Mo₂NiRh (space group Pmmn) by DFT (r2SCAN) → V/N 13.7 A^3/atom
S₂SnSr (space group Amm2) by rVV10 → V/N 25.6 A^3/atom